Computed values

the gold gallium aluminum selenide Au₂GaAlSe₄ (space group I4̄2m, #121) was studied in B1WC, where its calculated lowest direct bandgap equals 0.302 eV.
SnGe₄C (space group I4̄m2, #119) (+1.5% biaxial strain in (001), no Poisson relaxation) was studied in PBEsol+SOC, where its calculated band gap equals 0.0 eV.
Within rVV10, In2Ga6Se7S (space group P3m1) is found to have a formation energy per atom of -0.5 eV/atom.
Within TASK, Cd3SbBr3 (space group Pm) is found to have a hole eff. mass (directional harmonic avg.) of 0.307 m₀.
Within r²SCAN, the Ta-Al compound TaAl₂ (space group P6/mmm, #191) is found to have a density of 8.107 g/cm3, a mean distance to the closest neighbouring atom of 2.647 Å, a cell length a of 4.478 Å, a c-axis lattice parameter of 2.771 Å and an average Ta-site bond length (14 nearest neighbors) of 2.910 Å.
the La-Y-Ag compound LaYAg₂ (space group Fm3̄m, #225) was studied in MS-B86bl (remark: doubtful: it includes the strain energy of another functional's geometry), where its formation energy per atom equals -0.3 eV/atom.
the scandium indium titanium selenide Sc₃In₃TiSe₈ (space group R3̄m, #166) was studied in r²SCAN, where its formation energy per atom equals -1.4 eV/atom.
Within r2SCAN+rVV10, Ge₄S₇O (space group Cm, #8) (remark: doubtful: the cell and its end members may not have kept one structure) is found to have an energy of mixing ΔE_mix (reference states: GeS₂ and GeO₂, both in space group P63mc) of 79.82 meV atom⁻¹.
Within HSE06, the potassium gallium yttrium oxide K₂GaYO₄ (space group P2/m, #10) (in the unit cell of K₂GaInO₄) is found to have a calculated band gap of 4.6 eV.
P₂SSe₂ (space group C2/m, #12) was studied in rVV10, where its formation energy per atom equals 0.0 eV/atom.
Cd₃S₂Te (space group P3m1, #156) was studied in r²SCAN, where its formation energy per atom equals -0.7 eV/atom.
HfZr₂SiC₄ (space group P3m1, #156) (ε_biax = +0.75% in the (112̄0) plane) was studied in PBEsol (remark: doubtful), where its total (electronic + ionic) dielectric constant equals 22.
Within PBEsol, Hf3Ag (space group P4/mmm) is found to have a bulk elastic modulus of 120 GPa.
Within HSE06+D3(BJ), BiSbSeTe₂ (space group P2/m, #10) is found to have a formation energy per atom of -0.3 eV/atom.
Within rVV10, TiZrGeSe₆ (space group R3, #146) is found to have a formation energy per atom of -0.8 eV/atom.
the Fe-Pd-Zn-Ag compound Fe₄Pd₆ZnAg (space group I4/mmm, #139) was studied in HSEsol, where its net spin moment equals 1.2 Bohr magnetons per atom.